Calculated properties

Formula & Space group & Theory & Density of states N(E) averaged over approximately EF ± 0.2 eV [states/eV per atom] \\
\hline
Y2BiO2 & No. 139 & rev-vdW-DF2 & 0.119 \\